Relaxed structures from a DFT study of N on O's site next to Sc on Hf's site in HfZrO4 (Pc); polar orthorhombic phase, Hf and Zr in alternate (001) planes, on the O site with 2 Hf and 1 Zr at a mean 2.11 Å

They can include metastable forms, forms that only their symmetry keeps from distorting, and reference structures, such as a clean host or a free molecule. Many lattices were held, and may come from another functional. Learned potentials proposed many of the starting structures, and made any amorphous part.

A supercell with the defect (23 Hf, 1 N, 95 O, 1 Sc and 24 Zr atoms, charge +3, net moment 1 μB), relaxed in HSE06:
144
Lattice="-5.2731 -10.1022 5.0861 -5.25 5.0511 -10.1482 5.2808 -5.0511 -10.1641" pbc="T T T"
Zr -0.057 -1.053 -17.947
O -1.29 0.111 -16.56
O -1.309 -4.845 -16.497
O -2.679 -2.733 -15.81
Hf -2.397 -6.228 -15.22
Hf 0.302 -4.078 -15.156
Sc -2.583 -0.679 -15.214
N -1.559 -2.727 -15.072
O -3.837 -5.277 -13.948
O -1.182 -4.938 -13.903
O -3.88 -0.084 -13.873
O -1.179 0.202 -13.949
O -1.874 -2.3 -13.826
O 0.701 -2.856 -13.467
O -4.551 -7.959 -13.418
O -1.918 -7.26 -13.435
O -4.476 -2.871 -13.448
Zr -2.747 -8.924 -12.674
Zr -5.426 -6.304 -12.654
Zr 2.495 -3.843 -12.679
Zr -0.065 -1.131 -12.667
Zr -0.14 -6.305 -12.628
Zr -2.837 -4.005 -12.605
Zr -2.781 1.254 -12.623
O -4.03 -10.327 -11.425
O -1.396 -9.929 -11.392
O -4.041 -5.251 -11.403
O 1.219 -5.221 -11.408
O -1.428 -4.926 -11.371
O 3.854 -4.845 -11.435
O -4.035 -0.177 -11.373
O -1.4 0.157 -11.422
O -0.783 -2.258 -11.034
O -3.339 -7.922 -10.877
O -5.979 -7.275 -10.863
O -3.367 -2.848 -10.936
O 1.892 -2.829 -10.906
O -5.99 -2.214 -10.88
O -3.353 2.218 -10.851
O -0.708 -7.28 -10.842
Hf 2.817 -6.22 -10.164
Hf 0.166 -3.871 -10.16
Hf -2.459 -1.172 -10.152
Hf -2.438 -11.297 -10.145
Hf -5.047 -8.934 -10.149
Hf 0.211 -8.946 -10.127
Hf -2.441 -6.264 -10.097
Hf -5.093 -3.879 -10.135
Hf -5.079 1.194 -10.14
O 4.07 -4.825 -8.967
O -3.81 -10.278 -8.889
O -1.169 -9.927 -8.869
O -3.814 -5.229 -8.888
O 1.448 -5.228 -8.893
O -6.452 -4.869 -8.883
O -1.181 -4.874 -8.878
O -3.825 -0.158 -8.873
O -6.458 0.183 -8.892
O -1.196 0.18 -8.912
O -4.525 -7.914 -8.358
O -4.531 -2.87 -8.365
O 0.73 -2.847 -8.395
O -7.164 -2.172 -8.352
O -1.899 -2.199 -8.401
O -1.914 -12.272 -8.341
O 0.802 -7.918 -8.301
O -7.183 -7.205 -8.321
O -1.883 -7.242 -8.325
O 3.411 -7.201 -8.316
O -4.572 2.199 -8.324
Zr 2.576 -8.958 -7.719
Zr -0.122 -11.265 -7.588
Zr -2.764 -8.912 -7.601
Zr -5.396 -6.229 -7.612
Zr -0.132 -6.231 -7.617
Zr -8.041 -3.857 -7.619
Zr -2.764 -3.875 -7.602
Zr 2.472 -3.856 -7.64
Zr -5.389 -1.208 -7.615
Zr -0.151 -1.163 -7.637
Zr -2.789 1.198 -7.609
O 1.174 -5.162 -6.355
O -4.045 -10.274 -6.329
O 1.27 -10.07 -6.314
O -1.423 -9.922 -6.306
O -9.292 -5.193 -6.333
O -4.035 -5.244 -6.332
O -1.413 -4.898 -6.322
O -6.658 -4.842 -6.328
O -3.968 -0.256 -6.327
O -1.403 0.193 -6.346
O -0.715 -12.256 -5.791
O -3.317 -7.912 -5.791
O -5.986 -7.251 -5.806
O -0.573 -7.263 -5.781
O -3.334 -2.881 -5.789
O 1.959 -2.922 -5.759
O -8.636 -2.773 -5.833
O -5.966 -2.183 -5.781
O -0.715 -2.195 -5.838
O -3.532 2.231 -5.803
Hf 0.196 -13.927 -5.12
Hf -2.473 -11.285 -5.062
Hf -5.08 -8.9 -5.051
Hf -7.679 -6.209 -5.08
Hf -2.437 -6.231 -5.057
Hf -5.065 -3.886 -5.069
Hf -2.411 -1.207 -5.082
Hf 0.077 -8.981 -4.971
Hf 0.128 -3.835 -5.04
O -3.835 -10.273 -3.813
O -1.217 -9.954 -3.782
O -9.089 -5.213 -3.841
O -3.818 -5.25 -3.809
O -6.456 -4.881 -3.8
O -1.207 -4.884 -3.798
O -3.822 -0.214 -3.791
O -1.207 0.18 -3.821
O -1.937 -12.286 -3.272
O -4.561 -7.919 -3.268
O -1.883 -7.276 -3.294
O -7.204 -7.227 -3.275
O -4.56 -2.895 -3.254
O 0.702 -2.807 -3.274
O -1.915 -2.197 -3.283
Zr -2.801 -8.923 -2.506
Zr -5.427 -6.239 -2.517
Zr -0.15 -6.239 -2.516
Zr -2.782 -3.875 -2.529
Zr -0.159 -1.152 -2.525
O -4.049 -10.309 -1.251
O -1.41 -4.875 -1.254
O -1.421 -9.94 -1.245
O -4.052 -5.24 -1.242
O -3.385 -7.905 -0.73
O -6.057 -7.286 -0.732
O -3.35 -2.858 -0.699
O -0.721 -2.164 -0.697
Hf -2.469 -11.285 0.022
Hf -5.099 -8.936 0.012
Hf -2.457 -6.25 -0.012
O -3.837 -10.257 1.262
O -3.82 -5.254 1.272
O -4.576 -7.9 1.806
